Calculated properties

## CoNi2 (P63/mmc), (0001) surface
RPBE results
adsorption energy of intact H2S (RPBE): -0.12 eV